Within r2SCAN + SOC, C9H12N4O (P2_1, no. 4) is found to have a r2SCAN band gap with spin-orbit coupling of 3.73 eV.